Computed values

Within LDA, a neutral Si vacancy in Ti2CSi (space group Pmm2) (under +0.8% of biaxial strain in the (001) plane (on the ordered crystal's own axes), 32-atom cell, from the pure elements) (remark: doubtful: it includes the strain energy of another functional's geometry) is found to have a defect formation energy of 2.16 eV.
A neutral Ga vacancy in GaAl2Sb3 (space group Cm) (36-atom cell, from the pure elements) was studied in WC (remark: doubtful: it includes the strain energy of another functional's geometry), where its defect formation energy equals 2.18 eV.
A neutral tin-on-indium antisite defect (Sn_In) (next to 10 In and 2 Sn) in rhombohedral In5Sn (space group R32, rhombohedral) (+2% biaxial (0001) strain, 24-atom supercell, Sn-rich conditions) was studied in r2SCAN (remark: doubtful: it includes the strain energy of another functional's geometry), where its defect formation energy equals 0.28 eV.
The neutral magnesium self-interstitial (Mg_i) in trigonal ordered Mg0.25Zn0.75O (space group P3m1, trigonal) (32-atom simulation cell, with respect to the elemental phases) was studied in PBE+D3 (remark: doubtful: it includes the strain energy of another functional's geometry), where its defect formation energy equals 2.29 eV.
Within MACE-MPA-0 (machine-learned potential), a neutral tin-on-silicon antisite defect (Sn_Si) (site 3 of 4) in monoclinic ordered Sn0.5Ge0.5Si2N4 (space group Pm, monoclinic) (28-atom simulation cell, with respect to the elemental phases) is found to have a defect formation energy of 3.95 eV.
Within MACE-MPA-0 (machine-learned potential), a neutral tin-on-germanium antisite defect (Sn_Ge) (site 1 of 2) in orthorhombic ordered Sn0.25Ge0.5Si0.25O2 (space group Cmm2, orthorhombic) (24-atom simulation cell, with respect to the elemental phases) is found to have a defect formation energy of 0.42 eV.
A neutral vacancy on the molybdenum sublattice (V_Mo) (next to 3 S and 3 Te) in trigonal ordered MoSSe0.5Te0.5 (space group P3m1, trigonal) (24-atom simulation cell, with respect to the elemental phases) was studied in MACE-MPA-0+D3(BJ) (machine-learned potential), where its defect formation energy equals 3.01 eV.
Within PBEsol, a neutral O vacancy (next to 2 Nb) in Sr2NbTiO6 (space group P4/mmm) (30-atom cell, from the pure elements) is found to have a defect formation energy of 6.35 eV.
A neutral vacancy on the mercury sublattice (V_Hg) (site 2 of 4) in rhombohedral ordered Hg0.5Zn0.5S0.5Se0.5 (space group R3m, rhombohedral) (48-atom simulation cell, with respect to the elemental phases) was studied in MACE-MPA-0+D3(BJ) (machine-learned potential), where its defect formation energy equals 0.94 eV.
Within SCAN, a neutral vacancy on the carbon sublattice (V_C) in Nb2CSn MAX phase (32-atom simulation cell, with respect to the elemental phases) (remark: doubtful: it includes the strain energy of another functional's geometry) is found to have a defect formation energy of 1.90 eV.
A neutral vacancy on the nitrogen sublattice (V_N) in tetragonal LiSr2CoN2 (space group P42/mnm, tetragonal) (24-atom simulation cell, with respect to the elemental phases) was studied in MACE-MPA-0 (machine-learned potential), where its defect formation energy equals 2.53 eV.
Within MACE-MPA-0+D3(BJ) (machine-learned potential), a neutral nitrogen-on-selenium antisite defect (N_Se) in monoclinic ZnN2H4Se (space group P21, monoclinic) (32-atom simulation cell, with respect to the elemental phases) is found to have a defect formation energy of 2.49 eV.
A neutral vacancy on the lead sublattice (V_Pb) in tetragonal SrCa6Pb (space group P4/mmm, tetragonal) (32-atom simulation cell, with respect to the elemental phases) was studied in PBEsol, where its defect formation energy equals 2.60 eV.
Within PBEsol, a neutral Ta-on-Al antisite in AlTaO4 (space group Pbcn) (48-atom cell, from the pure elements) is found to have a defect formation energy of 3.33 eV.
Within PBE, a neutral titanium-on-hafnium antisite defect (Ti_Hf) in rhombohedral Ti3HfCN3 (space group R3m, rhombohedral) (32-atom simulation cell, with respect to the elemental phases) is found to have a defect formation energy of -0.13 eV.
Within r²SCAN+D3(BJ), a neutral vacancy on the molybdenum sublattice (V_Mo) in trigonal NbMoSe3Te (space group P3m1, trigonal) (24-atom simulation cell, with respect to the elemental phases) is found to have a defect formation energy of 5.32 eV.
Within LDA, a neutral vacancy on the germanium sublattice (V_Ge) (site 2 of 2) in orthorhombic Si4CGe3 (space group Amm2, orthorhombic) (32-atom simulation cell, with respect to the elemental phases) (remark: doubtful: it includes the strain energy of another functional's geometry) is found to have a defect formation energy of 0.90 eV.
A neutral vacancy on the sulfur sublattice (V_S) (site 3 of 3) in trigonal NbWS3Se (space group P3m1, trigonal) (24-atom simulation cell, with respect to the elemental phases) was studied in SevenNet-0 (machine-learned potential) (remark: doubtful: it includes the strain energy of another functional's geometry), where its defect formation energy equals 2.28 eV.
Within PBE, a neutral tantalum-on-niobium antisite defect (Ta_Nb) in hexagonal ordered Ta0.5Nb0.5C (space group P-6m2, hexagonal) (32-atom simulation cell, with respect to the elemental phases) (remark: doubtful: it includes the strain energy of another functional's geometry) is found to have a defect formation energy of -0.07 eV.
Within PBEsol, a neutral vacancy on the zinc sublattice (V_Zn) (site 1 of 6) in monoclinic Zn6S2Se3Te (space group Pm, monoclinic) (24-atom simulation cell, with respect to the elemental phases) (remark: doubtful) is found to have a defect formation energy of 2.48 eV.
Within PBE, a neutral vacancy on the oxygen sublattice (V_O) in α-sodium metaaluminate (space group R-3m, rhombohedral) (biaxially strained by +1.2% in the (0001) plane (ordered-cell indices), supercell of 28 atoms, chemical potentials of the pure elements) is found to have a defect formation energy of 6.53 eV.
Within PBE, a neutral vacancy on the selenium sublattice (V_Se) in rhombohedral KPt2Se3 (space group R-3m, rhombohedral) (24-atom simulation cell, with respect to the elemental phases) is found to have a defect formation energy of 2.58 eV.
A neutral sulfur-on-selenium antisite defect (S_Se) in a sheet of ordered GaSe0.5S0.5 (36-atom simulation cell, with respect to the elemental phases) was studied in SevenNet-l3i5 (machine-learned potential), where its defect formation energy equals -0.19 eV.
Within r2SCAN, a neutral vacancy on the lanthanum sublattice (V_La) in monoclinic Ba2LaNbO6 (space group C2/m, monoclinic) (40-atom simulation cell, with respect to the elemental phases) is found to have a defect formation energy of 12.43 eV.